Simulation summary

Compound	Case	Functional	Remark	⁶⁷Zn quadrupolar coupling constant C_Q [MHz]	Asymmetry parameter η of the electric field gradient tensor
a-InGaZnO₄	Zn atom (bonded to 4 O; 3.94 Å from the defect) at an O vacancy holding two H (charge 0; as two H on metals; the missing O was bonded to 1 In, 1 Ga and 1 Zn; nearest metals Ga at 1.9 Å, Zn at 2.3 Å, In at 2.5 Å, Ga at 2.8 Å and Ga at 3.1 Å)	r²SCAN	such values missed their lab check; a learned potential made the glass; includes a lasting rearrangement of the glass; the sign means little, as η is near 1	-16.1	0.96